DFT results

With DFT-PBEsol, we obtain for fluorite-type PtAl2 [Fm-3m, cubic] (+1.5% isotropic strain within the (110) plane) a room-temperature resistivity of 7.0 uOhm cm.

When Li (Im-3m) is measured, the resistivity is 8.47 μΩ cm (273 K, electrical conductivity). Calculations on bcc Li with DFT-r2SCAN yield a room-temperature resistivity of 9.9 uOhm cm.